Computed values

Within r2SCAN+rVV10, La_Mo in free-standing monolayer 2H-MoS$_{2}$ (remark: such values missed their lab check) is found to have a (-1/-2) CTL above the VBM of 1.81 eV, a (-1/-2) CTL below the CBM of -0.04 eV and a (-1/-2) transition level referenced to vacuum of -4.35 eV.